Simulation summary

amorphous InGaZnO4, In atom (bonded to 6 O; 3.02 Å from the defect) at interstitial H (charge -1; as a hydroxyl; nearest metals Ga at 2.3 Å, Ga at 2.5 Å, Zn at 2.8 Å, In at 2.9 Å and In at 3.0 Å) by r2SCAN (remark: not checked against measurements; a learned potential made the glass; it may ionize in a larger cell; metals trap two of the electrons, and in HSE06 such forms are almost never as stable as charge +1; includes a lasting rearrangement of the glass; without the cell's charged background, about 0.2 eV higher per unit of positive charge; with the core hole its sign may differ) -> In 1s binding energy shift in the initial-state approximation, relative to the In mean in the pristine film -0.43 eV, initial-state In 1s core-level binding energy shift relative to the same atom in the defect-free structure -0.27 eV